DFT results

| Crystal | Space group | Case | Theory | Remark | Result |
|---|---|---|---|---|---|
| MnP-type ZrTe | Pnma | (110) surface, 5.0 Å film | r2SCAN+D3(BJ)-ATM+SOC | doubtful: it includes the strain energy of another functional's geometry | surface energy γ 1.14 J m-2 |
| CaPt2AlSi | P4/nmm | - | optB86b-vdW | - | near-Fermi-level density of states (DOS, window half-width ≈ 0.2 eV) 0.587 states/eV per atom |
| δ-WN | P-6m2 | point defect Cr_W, substitution level 1/18 | r2SCAN | - | near-Fermi-level density of states (DOS, window half-width ≈ 0.4 eV) 0.480 states/eV per atom; spin polarization near the Fermi level 0.58 % |
| LiCaN | P42/mmc | neutral N vacancy, 24-atom cell | r2SCAN | doubtful | M_tot per cell 1 Bohr magnetons |
| Cs2TlCl5 | I4mm | - | PBEsol | - | electron band mass 0.61 m_e |
| Ba2Cu4Zn5 | C2/m | (100) surface, 5.1 Å film | HSE06 | doubtful: it includes the strain energy of another functional's geometry | surface energy γ 0.59 J m-2 |
| Hf2Zn3In | Fmmm | neutral point defect V_Zn (next to 6 Hf, 1 In and 4 Zn), calculated in a cell of 36 atoms | N12 | - | near-Fermi-level density of states (DOS, window half-width ≈ 0.4 eV) 0.541 states/eV per atom |
| Ba2OsInO6 | Fm-3m | neutral point defect V_O, 40-atom cell, chemical potentials of the pure elements | MACE-MPA-0+D3(BJ) (machine-learned potential) | not the ground state | energy of formation 4.33 eV |
| IrCo (001) surface | Pnma | 10.3 Å thick film | HSE06 | doubtful | work function 4.63 eV |
| CaCu6Sb4 | P3 | neutral point defect V_Cu (7-fold site), calculated in a cell of 33 atoms | HSE06 | - | near-Fermi-level density of states (DOS, window half-width ≈ 0.4 eV) 0.299 states/eV per atom |
| FrAuI2Cl | I4/mmm | - | r2SCAN | - | harmonic average of the effective mass of holes over crystal directions 0.205 m_e |
| Y4PdNi (001) surface | C2/c | 7.7 Å thick film | HSE06 | - | near-Fermi-level density of states (DOS, window half-width ≈ 0.2 eV) 0.865 states/eV per atom |
| InAl4BAs6 | P3m1 | point defect Sn_As (site 4 of 6), substitution level 1/24 | PBEsol | - | substitutional energy 1.88 eV |
| CaSnO3 | P21/c | neutral Ca vacancy, 40-atom cell, from the pure elements | HSE06 | doubtful: it includes the strain energy of another functional's geometry | energy of formation 10.16 eV |
| MgLaSn | P4/nmm | (100) surface, 13.8 Å film | HISS | - | near-Fermi-level density of states (DOS, window half-width ≈ 0.2 eV) 0.601 states/eV per atom |
| TaRuSi | Pnma | neutral point defect V_Ta, calculated in a cell of 24 atoms | HSE06 | - | near-Fermi-level density of states (DOS, window half-width ≈ 0.4 eV) 0.428 states/eV per atom |